Formula  Symmetry  System  Functional  Remark  Maximum potential energy along the trajectory relative to the perfect crystal [eV]
AlN (aluminum nitride)  P6_3mc, No. 186  primary N recoil, wurtzite lattice, 4 Al nearest neighbours, simulation cell of 192 atoms at 0 K, initial velocity at roughly 3° to [11-20] and 38° to the direction towards a bonded neighbour, along a line passing 0.2 Å from the N atom 3.1 Å in front, a single 20.6 eV recoil event  r2SCAN  not checked against measurements  17.00
SiC  P63mc  recoiling Si atom, 4H polytype, on one of the polytype's inequivalent sites, bonded to 4 C, 192-atom cell at 0 K, kicked along [0.83 -1 0.17 -0.06], 51° from pointing at a bonded neighbour, on a line that passes 0.6 Å from the C atom 3.6 Å ahead, one trajectory after a recoil of 51.4 eV  HSE06 on r2SCAN geometries  not checked against measurements  41.15